Simulation summary

Q: What does SevenNet-l3i5 (machine-learned potential) give for substitutional Sn on the Al site in AlInO<sub>6</sub>ScY in R3, No. 146 (1 in 4)?
A: The substitution energy is 4.4 eV.

Q: What does DFT-PBE give for the (100) surface plane of Ga<sub>2</sub>PSb in Pmn2<sub>1</sub>, No. 31 (6.2 Å film)?
A: The mean distance to the nearest neighbour is 2.440 Å, the distance between the film's outermost nuclei is 4.872 Å and the shortest distance between two atoms is 2.329 Å.

Q: What does B3LYP give for substitutional Ge on the As site in AsCaIMg in Pmm2, No. 25 (1 in 8)?
A: The calculated widest gap near the Fermi level is 1.784 eV, the calculated gap between filled and empty levels is 1.784 eV, the net spin moment of the cell is 1 μB and the largest spin moment on one atom is 0.298 μB.

Task: estimate the DFT-PBEsol result for the (010) surface plane of B<sub>3</sub>CCr<sub>3</sub>V in Amm2, No. 38 (4.4 Å film) (remark: doubtful).
Answer: mean distance to the nearest neighbour 1.888 Å, distance between the film's outermost nuclei 2.997 Å and shortest distance between two atoms 1.614 Å

Q: What does WC give for the (100) surface plane of SeSiZr in P4/nmm, No. 129 (12.6 Å film) (remark: doubtful: it includes the strain energy of another functional's geometry)?
A: The surface energy is 1.7 J/m2.

Task: estimate the r2SCAN+rVV10 result for a (001) surface slab of AlN (about 10 Å thick, with Sc for the outermost Al).
Answer: ionization energy 2.6 eV

Task: estimate the DFT-r2SCAN result for C<sub>2</sub>NNb<sub>3</sub>Ta<sub>3</sub> in P3, No. 143.
Answer: density of states within about 0.4 eV of the Fermi level 0.341 states/eV per atom

Q: What does DFT-PBEsol give for the (001) surface plane of Si-I (9.5 Å film, hydrogen-capped)?
A: The electron affinity is 3.9 eV.

Task: estimate the DFT-PBEsol result for the (001) surface plane of GeO<sub>4</sub>Ti in P-42<sub>1</sub>m, No. 113 (17.6 Å film).
Answer: calculated band gap 1.5 eV

Q: What does DFT (LDA) give for a (001) surface slab of CaMoO<sub>4</sub> (about 8 Å thick)?
A: The electron affinity is 4.5 eV.

Task: estimate the DFT-PBE result for H<sub>4</sub>Li<sub>4</sub>Rh in I4/m, No. 87.
Answer: density of states within about 0.4 eV of the Fermi level 0.139 states/eV per atom

Task: estimate the DFT-PBE result for the (010) surface plane of AlAs<sub>3</sub>In<sub>2</sub> in Cc, No. 9 (19.2 Å film).
Answer: surface energy 0.6 J/m2

Q: What does DFT-r2SCAN give for a neutral vacant Ce site (4-fold site) in CeOS in P3m1, No. 156 (36-atom cell, from the pure elements) (remark: doubtful: it includes the strain energy of another functional's geometry)?
A: The formation energy is 8.3 eV.

Task: estimate the MACE-MPA-0+D3(BJ) (machine-learned potential) result for substitutional N on the O site in magnesite (CMgO<sub>3</sub>) (1 in 18).
Answer: substitution energy 4.7 eV

Q: What does HSE06@PBE give for α-GaLiO<sub>2</sub>?
A: The calculated widest gap near the Fermi level is 5.791 eV and the calculated gap between filled and empty levels is 5.791 eV.
In the lab, GaLiO2 (orthorhombic, Pna21) shows a band gap of 5.6 eV.

Q: What does DFT-r2SCAN give for the (110) surface plane of CoIn<sub>2</sub>Ni in P4/mmm, No. 123 (6.6 Å film) (remark: doubtful: it includes the strain energy of another functional's geometry)?
A: The surface energy is 1.1 J/m2.

Q: What does SCAN give for a two-dimensional crystal of GeTe?
A: The electron affinity is 3.5 eV.

Task: estimate the DFT (LDA) result for the (11-20) surface plane of Ge<sub>2</sub>S<sub>3</sub>Sn in P3m1, No. 156 (7.7 Å film).
Answer: electron affinity 4.3 eV

Q: What does DFT-PBEsol give for the neutral H interstitial in MnRbSb in P4/nmm, No. 129 (under -1.5% of biaxial strain in the (001) plane (on the ordered crystal's own axes), 24-atom cell, from the pure elements)?
A: The formation energy is 0.4 eV.

Task: estimate the DFT-PBEsol result for In<sub>5</sub>Ta<sub>3</sub> in Im-3m, No. 229.
Answer: density 11.82 g/cm³, mean distance to the nearest neighbour 2.943 Å, lattice constant a 6.796 Å, mean distance from Ta to its 8 nearest neighbours 2.943 Å and mean distance from In to its 8 nearest neighbours 2.943 Å

Q: What does DFT (LDA) give for SnSi3C4 in P-43m?
A: The density is 4.570 g/cm³, the mean distance to the nearest neighbour is 1.929 Å, the lattice constant a is 4.501 Å, the mean distance from Si to its 4 nearest neighbours is 1.906 Å and the mean distance from Sn to its 4 nearest neighbours is 2.092 Å.

Task: estimate the r2SCAN+rVV10 result for AlB2-type B<sub>2</sub>Y.
Answer: density of states within about 0.4 eV of the Fermi level 0.289 states/eV per atom

Task: estimate the DFT-PBE result for a neutral vacant N site (site 3 of 4) in alpha-Ge<sub>3</sub>N<sub>4</sub> (28-atom cell).
Answer: mean outward shift of the defect site's first shell of neighbours -0.083 Å and largest shift of a host atom 0.088 Å

Task: estimate the PET-OMat-S (machine-learned potential) result for InN<sub>8</sub>Sc<sub>5</sub>Y<sub>2</sub> in Pm, No. 6.
Answer: formation energy -1.6 eV/atom

Task: estimate the DFT-PBEsol result for MnFeNi in I4mm (remark: doubtful).
Answer: lattice constant a 2.427 Å, lattice constant c 10.60 Å, density 9.016 g/cm³, mean distance to the nearest neighbour 2.427 Å and shortest distance between two atoms 2.427 Å

Q: What does DFT-PBEsol give for Rb2AgInBrCl5 in I4mm?
A: The volume is 28 Å³/atom.

Task: estimate the revPBE result for the (110) surface of Mo in Im-3m (8.9 Å film).
Answer: calculated band gap 0.0 eV
As measured, bulk Mo (Im-3m) has a band gap of 0 eV (a metal, no gap).

Task: estimate the DFT-PBEsol result for the (11-20) surface of TiNbC in P3m1 (7.7 Å film).
Answer: density of states within about 0.2 eV of the Fermi level 0.840 states/eV per atom

Task: estimate the rev-vdW-DF2 result for a neutral Mo-on-W antisite defect in MoSeTe<sub>3</sub>W in P3m1, No. 156 (24-atom cell).
Answer: mean outward shift of the defect site's first shell of neighbours -0.001 Å and largest shift of a host atom 0.009 Å

Task: estimate the DFT-PBEsol result for the (010) surface plane of HfSi<sub>2</sub>Zr in Pmc2<sub>1</sub>, No. 26 (15.7 Å film).
Answer: density of states within about 0.2 eV of the Fermi level 0.570 states/eV per atom

Q: What does DFT (LDA) give for substitutional Sb on the Se site (site 1 of 3) in PtSSe<sub>3</sub>Sn in P3m1, No. 156 (1 in 12) (remark: doubtful: it includes the strain energy of another functional's geometry)?
A: The substitution energy is 0.2 eV.

Task: estimate the WC result for Ga<sub>2</sub>MgP<sub>2</sub> in P6<sub>3</sub>/mmc, No. 194.
Answer: density of states within about 0.4 eV of the Fermi level 0.083 states/eV per atom